DFT results

Within HSE06 on r2SCAN+rVV10 geometries, a Pca2_1 HfO2 (011) slab in vacuum (8 cation layers) (polar axis c, with 1 × (Cl⁻ added on the positive face and H⁺ added on the negative face) per 37 Å² cell) (remark: not checked against measurements; rough, as the bare film leaves this phase) is found to have a formation energy per pair of surface charges from the clean film and HCl (negative when energetically favoured) of -1.260 eV.
Within PBEsol on r2SCAN+rVV10 geometries, a free-standing (001) film of 6 cation layers cut from polar orthorhombic (Pca21) Hf0.5Zr0.5O2 (polar axis c, Hf and Zr in alternate planes, with 2 H2O taken up on each face and 1 × (H⁺ taken off on the positive face and H⁺ added on the negative face) per 26 Å² cell) (remark: not checked against measurements; rough, as the bare film leaves this phase) is found to have a H2O adsorption energy per cell relative to the bare film (negative = favorable) of -6.096 eV.
Within r2SCAN+rVV10, a slab model of the tetragonal ZrO2 (100) surface (P42/nmc, free-standing, 8 cation layers) (indexed on a 3.6 × 3.6 × 5.2 Å cell, with 4 H2O taken up on each face per 37 Å² cell) (remark: this method missed its lab check; rough, as the bare film leaves this phase) is found to have a mean H2O uptake energy per molecule, relative to the adsorbate-free film (negative if downhill) of -1.206 eV.
Within HSE06 on r2SCAN+rVV10 geometries, a wurtzite AlN (0001) slab model (space group P63mc, 4 cation layers, no substrate) (2×2 cell, with 3 × (F⁻ added on the positive face and H⁺ added on the negative face) per 33 Å² cell) (remark: not checked against measurements; rough, as the bare film leaves this phase) is found to have a formation energy per pair of surface charges from the clean film and HF (negative when energetically favoured) of -3.120 eV.
Within one-shot HSE06 on r2SCAN+rVV10 orbitals and geometries, a free-standing (0001) film of 3 cation layers cut from wurtzite (P63mc) GaN (2×2 cell, with 3 × (F⁻ added on the positive face and H⁺ added on the negative face) per 35 Å² cell) (remark: not checked against measurements; rough, as the bare film leaves this phase) is found to have a formation energy per pair of surface charges from the clean film and HF (negative when energetically favoured) of -2.310 eV.